Calculated properties

Compound  Space group  Case  Functional  Remark  Result
MgNi3C  Pm-3m  -  DFT-r2SCAN  the magnetic order is undecided  total magnetic moment per atom 0.11 μ_B/atom
L12 Al3Ti  Pm-3m, cubic  (221)-oriented surface  DFT-r2SCAN  -  work function Φ 4.25 eV
GaIn7P8  F-43m, cubic  -  ensemble Monte Carlo (on r2SCAN's valleys corrected by HSE06)  -  drop in electron drift velocity from its peak to its value at twice the peak field 28 %; maximum electron drift velocity 2.31 10⁷ cm/s; applied field needed to bring electrons to 90% of their highest drift velocity 9.7 kV/cm; Monte Carlo electron mobility along the field 4400 cm²/Vs; electric field at peak electron drift velocity 15 kV/cm; electron ⟨E⟩ at 100 kV/cm 0.857 eV
Cu2Hg3Ga2S2Cl6  P-1  -  HSEsol  -  computed bandgap energy 3.21 eV
Mn2O6Ti  P42/mnm, tetragonal  -  r2SCAN+U  -  maximum atomic magnetic moment μ_max 2.53 μ_B; Js 0.00 T; energy change from FM to the most stable non-FM ordering -14 meV per magnetic atom
O4PtZn2  P4122, tetragonal  -  DFT-HSE06  -  computed bandgap energy 3.51 eV
Li5MgHf18N24  P-3m1  -  DFT-r2SCAN  -  total magnetic moment per atom 0.00 μ_B/atom
LiO4Ti3  C2/m, monoclinic  start: r²SCAN  G₀W₀@r2SCAN  -  excited-electron lifetime at 2 eV from one-shot GW 2.6 fs; hot-electron inelastic mean free path at 2 eV calculated with G0W0 0.3 nm; G0W0 hole lifetime at 2 eV 1.7 fs; hot-hole inelastic mean free path λh at 2 eV from one-shot GW 0.7 nm; hot-electron inelastic mean free path at 5 eV calculated with G0W0 0.3 nm
HgNiO3  R-3, rhombohedral  -  r2SCAN+U  -  cell volume per atom 11.4 Å³ per atom
SbClF6  C2/m  -  r2SCAN+rVV10  -  cell volume per atom 15.5 Å³ per atom
Cu2HgSiTe4  I-4, tetragonal  temperature: 600, bands: hse06, carriers: electrons, doping: 19  phonons at Γ and the response to a field (r2SCAN)  -  ε_static as supplied to AMSET 16.6; effective polar optical phonon energy ħω_po 11 meV
Cd3LaPd2  P6/mmm, hexagonal  (21-30)-oriented surface  DFT-r2SCAN  -  specific surface energy 0.92 J/m²
AlH12IrY2  R3m, rhombohedral  gap: HSE06, wavelength: 193, period: 100, width: 30, height: 150  r2SCAN with the gap of HSE06, with independent particles  -  optical constant n of the film at a wavelength of 193 nm 2.21; Im(ñ) of the film at 193 nm 1.49
Be2PtS3  P-4m2, tetragonal  -  DFT-r2SCAN  -  κL along a at 300 K (BTE, r2SCAN) 60.24 W m-1 K-1; phonon thermal conductivity along b at 300 K from r²SCAN Boltzmann transport calculations 60.24 W m-1 K-1; lattice thermal conductivity along the c axis at 300 K (BTE, r2SCAN) 8.59 W m-1 K-1; mean free path above which phonons carry half of the heat at 300 K (Boltzmann transport, r²SCAN) 87.4 nm; average LTC at 300 K excluding isotope scattering, from r2SCAN Boltzmann transport calculations 45.64 W m-1 K-1; Γ_4ph/Γ_total of heat-carrying phonons at 300 K (r2SCAN, BTE) 5.2 %
BaHf6N9Sr2  P-31m, trigonal  -  DFT-r2SCAN  -  energy width ΔE of the transparent range above the lowest plasmon resonance 0.00 eV; width of the photon-energy interval showing hyperbolic behaviour 0.00 eV; CIELAB chroma C*ab 29; lightness index L* 35; color coordinate a* 19; b* value -22
Se4Tl2Zn3  Pmc21, orthorhombic  -  DFT-r2SCAN  -  shear modulus G 16 GPa; Young's modulus E 41 GPa
AlN3SiZn  Cm, monoclinic  temperature: 300, grain: 20  DFT-HSE06  -  phonon thermal conductivity along c at 300 K from Boltzmann transport calculations with the HSE06 hybrid functional 58.23 W m-1 K-1
CdIn5O8  F-43m, cubic  -  r2SCAN+rVV10  -  plasma frequency along the a axis 2.93 eV; Drude plasma frequency for E ∥ b 2.93 eV; plasma frequency along the c axis 2.93 eV; largest principal value of the plasma frequency tensor 2.93 eV
B4ReW  P-6m2, hexagonal  gap: HSE06  an index that was given by hand  with an index that was given by hand  best focus (BF) difference between two pitches on the photomask 6.1 nm; film thickness required to reach an optical density of 3 at 193 nm 34 nm; dense L/S contrast of the mask 92.7 %; optical constant n of the film at a wavelength of 193 nm 2.24; Im(ñ) of the film at 193 nm 3.00
GeSe  P63mc, hexagonal  -  HSEsol  -  total magnetic moment per atom 0.00 μ_B/atom
Hf7O16Si  F-43m, cubic  -  DFT-r2SCAN  -  high-frequency dielectric constant 4.58; lowest Γ-point optical vibrational wavenumber 56 cm^-1; highest phonon frequency at Γ with the non-analytical term correction 827 cm^-1; mean polar phonon frequency 205 cm^-1
DyCoGa5  P4/mmm  -  DFT-r2SCAN  -  lowest principal value of ρe-ph at 300 K from the r2SCAN functional 11.43 μΩ cm; ρ_max/ρ_min over crystal directions in r2SCAN 2.15; phonon contribution to the resistivity at 77 K (Ziman formula, r2SCAN meta-GGA) 2.31 μΩ cm; r2SCAN phonon-limited TCR at 300 K 0.358 % per K; Drude relaxation time at 300 K (r2SCAN) 15.1 fs; ħω_p (r²SCAN) 4.82 eV
Li8Ag4BiSb3  P-43m  -  r2SCAN+rVV10  -  enthalpy of formation -0.46 eV per atom
AlN7Zr8  P63/mmc, hexagonal  -  r2SCAN, from the optical spectrum  -  Drude plasma frequency 3.53 eV